First-principles data

formula	symmetry	functional	result
tetragonal SrPdAgGa₂	P4/nmm	r2SCAN	formation energy from the elements -0.52 eV atom⁻¹
EuSbO2I	Cmcm	HSE06	computed band gap Eg 2.18 eV
rhombohedral Ba₃Co₂O₈	R-3m	r2SCAN + SOC	valence-band spin splitting 0.00 meV; valence-band spin-splitting coefficient α 0.00 eV Å; conduction-band spin splitting 0.00 meV; spin-splitting strength α in the conduction band 0.00 eV Å
Ca2Ga2Se2S3	P-3m1	r2SCAN+rVV10	bulk modulus B 39 GPa
tetragonal ordered Ba₀.₅Ca₀.₅RhGe	P4mm	r2SCAN+rVV10	N_5d(EF) of Ba in states/(eV·Ba atom) 0.83; N_3d(EF) of Ca in states/(eV·Ca atom) 0.40; N_4d(EF) of Rh in states/(eV·Rh atom) 0.28; N_4s(EF) of Ge in states/(eV·Ge atom) 0.058; N_4p(EF) of Ge in states/(eV·Ge atom) 0.32
KEuP4O12	P21/c	HSE06	computed minimum direct energy gap 3.73 eV
tetragonal CrGeNbO₆	P4₂nm	r2SCAN+U	computed minimum direct energy gap 2.22 eV
Ca2CuN	Cmcm	r2SCAN	minimum calcium–nitrogen bond distance d_min 2.39 Å; smallest copper–copper separation d_min 2.58 Å